Computed values

Compound; Theory; Remark; Nearest-neighbour distance to Rh at the preferred adsorption site [Å]; Vertical distance above the outermost atom of the clean surface, at the minimum-energy site [Å]; QTAIM (Bader) charge at the minimum-energy site [e]; Magnitude of the Hirshfeld atomic spin population N↑ − N↓ of the adatom at the minimum-energy site [μ_B]
individual C atom on the (100) surface of Rh; r2SCAN+rVV10; the program warned about an electronic state; 1.98; 0.29; -0.58; 0.00